free pair of neutral hydrogen and molybdenum atoms, pair energy minus the sum of the isolated-atom energies, lowest state found by scalar-relativistic MP2 (remark: not checked against measurements; less sure, as one determinant describes the pair poorly) => E_int at R = 0.05 Å 8004.7 eV
the gas-phase dissociation YMe2 → YMe + CH3 by ωB97M-V//ωB97X-D3(BJ) (remark: not checked against measurements) => dissociation energy at 0 K 2.33 eV
amorphous phase of In-Ga-Zn-O with 3:1:2 cation stoichiometry, In atom (bonded to 5 O; 3.99 Å from the defect) at interstitial H (charge -1; as a hydroxyl; nearest metals In at 2.7 Å, In at 2.8 Å, In at 2.8 Å, Ga at 2.9 Å and Zn at 3.3 Å) by r²SCAN (remark: not checked against measurements; a learned potential made the glass; it may ionize in a larger cell; metals trap two of the electrons, and in HSE06 such forms are almost never as stable as charge +1; without the cell's charged background, about 0.2 eV higher per unit of positive charge; with the core hole its sign may differ) => ΔE_B(In 1s, initial state) with respect to the pristine-film In average -0.41 eV, In 1s binding energy shift without final-state effects, relative to the same atom in the absence of the defect -0.18 eV
4H-SiC [P63mc], interstitial Ni, net spin 2 μB at charge +2 and 1 μB at charge +1, in a metastable form at charge +1 by DD-r2SCAN (remark: other motions may carry the capture; such barriers missed their lab check, and real ones can be far lower) => Marcus-theory energy barrier to electron capture, initial charge +2 2.15 eV
amorphous La2Si2O7, reaction Si-O + H2O → Si-OH + H-O of one molecule with one Si-O bond, at one 1.64 Å bond picked as typical, with the attacked Si bonded to 4 O, and the leaving O to 1 Si and 2 La at angles of 95° and 118° to the bond by r2SCAN+rVV10 (remark: a learned potential made the glass) => calculated HOMO–LUMO gap at Γ of the initial molecule-free cell 4.90 eV, calculated HOMO–LUMO gap of the reactant-complex cell at Γ 4.79 eV, calculated E_g (supercell, Γ, product state) 4.87 eV
TiO2 (anatase, 16 f.u.) with Al on 1 of the Ti sites and Cl on 1 of the O sites, most favorable arrangement found, P1 symmetry, no external stress, a ≤ b in the ideal anatase frame by LDA (remark: not checked against measurements) => unit-cell dimension a 3.728 angstrom, unit cell parameter b 3.787 angstrom, lattice parameter c 9.454 angstrom, V_f.u. 33.37 Å3, max. cell-angle deviation from 90° 0.2 °
interstitial H in non-crystalline In-Zn oxide of metal ratio In:Zn = 1:5, number of atoms: 150, sample index: 4 by HSE06 (remark: a learned potential made the glass; not checked against measurements; the RPA puts such levels lower in energy) => depth of the (+1/-1) level below the conduction band edge with each charge state at its most stable site and only the hydride counted at -1 -0.90 eV, energy separation E_C − E_T for the +1/-1 transition between the lowest-energy sites of the two charge states -0.78 eV
zinc-blende GeSi, point defect Ru_Si, ordered cell, neutral defect by PBEsol (remark: from a small supercell, whose images affect the defect strongly) => isotropic on-site force constant of Ru 16.7 eV/Å²
thermal Ru ALD on Ru(0001) using Ru(C6H6)(TMM) followed by HCHO, doses: 10 Pa for 2 s then 100 Pa for 10 s, with 5 s purges, tmm: trimethylenemethane by a mean-field microkinetic model on r2SCAN+rVV10//rev-vdW-DF2 (worse than guessing on published processes) (remark: this model missed its lab check; the model has no sink for the precursor's carbon, so any that stays limits growth; no growth of Ru, with solid C favoured; that may be false, as this functional puts deposition too far uphill) => net Ru gain per ALD cycle at a substrate temperature of 100 °C 0.00 atoms/nm², net Ru gain per ALD cycle at a substrate temperature of 300 °C 0.00 atoms/nm², net Ru gain per ALD cycle at a substrate temperature of 400 °C 0.00 atoms/nm²
amorphous In-Ga-Zn oxide (In:Ga:Zn = 3:2:1), In atom (with a share of the trapped electrons; neighbours O at 2.13, 2.16, 2.22 and 2.26 Å; nearest metal In at 2.80 Å; 2.09 Å from the defect) at an O vacancy holding one H (charge -1; as H on metal; the missing O was bonded to 2 In and 2 Ga; nearest metals Ga at 2.0 Å, In at 2.1 Å, In at 2.2 Å, Ga at 2.2 Å and In at 3.5 Å) by LAK on r2SCAN geometries (remark: such values missed their lab check, which had only other elements; a learned potential made the glass; metals trap two of the electrons, and in HSE06 such forms are almost never as stable as charge +1) => ¹¹⁵In nuclear quadrupole coupling constant (C_Q) -307 MHz, EFG asymmetry parameter η 0.55
gas-phase reaction SbH2(NHMe) → SbH2 + NHMe by ωB97M-V//PBE0-D3(BJ) (remark: not checked against measurements) => bond strength as the dissociation enthalpy at T = 298 K 226.4 kJ/mol, Gibbs energy change on reaction at 298 K and 1 bar 178 kJ/mol, Gibbs energy change on reaction at 500 K and 1 bar 145 kJ/mol, Gibbs energy change on reaction at 700 K and 1 bar 113 kJ/mol
α-Al2O3, point defect Ir_Al, μ_tot(q = -2) = 2 μB, μ_tot(q = -3) = 1 μB by HSE06 (remark: one charge is never the lowest (negative U); the spin is unsure; from an extrapolated curve; such values missed their lab check) => relaxation energy in charge state -3, from the equilibrium geometry of charge state -2 3.19 eV
dicobalt hexacarbonyl tert-butylacetylene adsorbed on hydroxylated anatase TiO2(001), with 4.7 terminal OH per nm², coverage 0.78 per nm², intact by ωB97M-V//r2SCAN+rVV10 (remark: not checked against measurements; the real surface's reconstruction is left out) => binding energy to the surface (negative if bound) -1.15 eV
bcc Ta Σ33(118)[1-10] STGB by PBEsol (remark: the same calculation in r2SCAN missed its lab check) => grain boundary energy 1.278 J/m^2
rutile SnO2 [P42/mnm], vacancy of Sn, charge -2, spin 1, about Ci symmetry, nucleus: O with 2 Sn at 2.07 to 2.10 Å, with the most spin, mean of 2 alike by r2SCAN on HSE06 geometries (remark: this charge is never the stable one) => ¹⁷O C_Q -12.9 MHz, N↑ − N↓ in the atom's Voronoi cell 0.849 electrons
gaseous AlO(OH), name: hydroxooxoaluminium by CCSD(T)//ωB97X-D3(BJ) (remark: not checked against measurements) => vertical ionization energy 10.06 eV, adiabatic IP 9.76 eV, vertical electron affinity 0.74 eV, adiabatic electron affinity (EA_a) 1.22 eV, E(neutral) − E(anion) at the anion's equilibrium geometry 1.99 eV